DFT results

Calculations on bilayer ZrSe<sub>2</sub> in antiparallel alignment as it slides from the AbC AcB to the AbC BaC configuration (at +4% biaxial strain, sites lettered from the bottom, anions in capitals) with LDA (remark: the same calculation in r2SCAN+rVV10 missed its lab check) yield a shear domain-wall width w from the Frenkel-Kontorova (FK) model of 4.34 nm.

With RPBE on rescaled r²SCAN geometries, we obtain for interstitial N in Pt (Fm-3m) (most stable site, N next to 4 Pt, N taken from NH3 with release of H2) (remark: the same calculation in r2SCAN missed its lab check on heats of solution; run without spin, though r2SCAN would give the crystal moments) an energy of solution ΔE<sub>sol</sub> (ZPE not included) of 3.10 eV and an energy of solution corrected for zero-point vibrations using r2SCAN frequencies of 2.72 eV.

Calculations on a single gas-phase pair of neutral N and Cd atoms (lowest electronic state found, relative to the separate atoms) with scalar-relativistic PBE0 (remark: not checked against measurements) yield an E<sub>int</sub> at R = 1.6 Å of 3.038 eV, an E<sub>int</sub> at R = 1.8 Å of 1.023 eV, an E<sub>int</sub> at R = 2 Å of 0.090 eV and an E<sub>int</sub> at R = 2.2 Å of -0.166 eV.

Calculations on adsorbed N<sub>2</sub>H<sub>4</sub> on β-Si<sub>3</sub>N<sub>4</sub>(0001) with surface densities of 6.0 nm⁻² OH and 6.0 nm⁻² NH (coverage 0.67 per nm², intact) with r²SCAN+rVV10 (remark: the surface is metastable, as it has a lower form) yield an adsorption-induced deformation energy of the surface of 0.36 eV, a distortion energy of the adsorbate, E<sub>dist</sub>,ads of 0.02 eV, an interaction energy of adsorbate and substrate frozen in their adsorbed geometries of -1.28 eV, an E<sub>c</sub>^nl contribution to E<sub>ads</sub> of -0.16 eV, a ΔZPE of adsorption of 0.10 eV and a highest harmonic ν̃ of the adsorbate of 3520 cm-1.

Calculations on the reaction SiMe2(nBu)(NMe2) → SiMe2(nBu)* + NMe2* (SiMe2(nBu)(NMe2) = butyl(dimethylamino)dimethylsilane) on bare Mo(110) slab (1.12 nm² cell) with RPBE//r²SCAN+rVV10 (remark: r2SCAN+rVV10 missed its lab check on barriers; crowded by its periodic images) yield a surface reaction barrier starting from the adsorbed state of 0.88 eV and a ΔE‡ relative to the separated reactants of 1.61 eV.

With r²SCAN, we obtain for the Σ7 (321)[-111] symmetric tilt grain boundary in diamond-cubic Si (remark: not checked against measurements) an ideal work of separation of 2.62 J/m2.

Calculations on the reaction F(g) → F(surface) on F/Cu(111) with 9.1 F atoms nm⁻² adsorbed on the originally clean surface (0.66 nm² cell) with RPBE//r²SCAN+rVV10 (remark: r2SCAN+rVV10 missed its lab check) yield a mean energy of reaction for building up this coverage from zero of -3.32 eV.

With RPBE on r²SCAN geometries, we obtain for interstitial F at the intrinsic stacking fault on (111) in Rh (Fm-3m) (remark: not checked against measurements) an E<sub>seg</sub> at the most favorable fault site, negative for attraction to the fault of -0.035 eV.

With r²SCAN on r²SCAN+rVV10 geometries, we obtain for a slab model of the orthorhombic Pca21 Hf<sub>0.5</sub>Zr<sub>0.5</sub>O<sub>2</sub> (101) surface (free-standing, 8 cation layers) (polar axis c, Hf and Zr in alternate planes, with 1 H2O taken up on each face and 1 × (H⁺ taken off on the positive face and H⁺ added on the negative face) per 37 Å² cell) (remark: not checked against measurements; sensitive to the arrangement of H) a vacuum level step across the film (positive-polarization side minus negative-polarization side) of -0.30 eV.

Calculations on the gas-phase dissociation CH2FCHF2⁺ → CH2FCHF⁺ + F (parent molecule: 1,1,2-trifluoroethane) with ωB97M-V//ωB97X-D3(BJ) (remark: not checked against measurements) yield an energy of dissociation at 0 K of 2.10 eV.

With r²SCAN-D4/SMD//B3LYP-D4, we obtain for Si-O bond breaking by H<sub>2</sub>F<sub>3</sub>⁻(aq) in SiO<sub>2</sub> modeled as a Si(OSiH<sub>3</sub>)<sub>2</sub>F-OSiH<sub>3</sub> cluster (3 further explicit waters, etchant at 1 mol/L, associative path) (remark: this method missed its lab check; the change with temperature is unreliable) a decadic logarithm of the Eyring–Polanyi rate per bond in s⁻¹ at 80 °C with etchant at 1 mol dm⁻³ of 4.6.

With CCSD(T)//ωB97X-D3(BJ), we obtain for the gas-phase dissociative ionization e⁻ + AuMe(CNMe) → Au(CNMe) + CH3⁺ + 2 e⁻ (CNMe: methyl isocyanide) (remark: not checked against measurements) a reaction threshold energy from thermochemistry at 0 K of 13.28 eV.